formula & space group & method & enthalpy of formation [eV per atom] \\
\hline
MgGeP2 & I-42d & HSEsol & -0.37 \\
BaSm$_{2}$CoO$_{5}$ & Imm2 & HSE & -2.91 \\
Y$_{2}$ZrO$_{5}$ & Cmc2$_{1}$ & r²SCAN & -3.81 \\
AgZnGaSe$_{3}$ & Cm & r²SCAN & -0.62 \\
BaSrPb$_{2}$O$_{6}$ & Pmc2$_{1}$ & r²SCAN & -1.92 \\
CaNi$_{2}$Al & P6$_{3}$/mmc & r²SCAN & -0.36 \\
CaMnGe & P4/nmm & r²SCAN & -0.62 \\
La$_{2}$Ni$_{5}$Cu$_{12}$ & R$\bar{3}$m & r²SCAN & -0.11 \\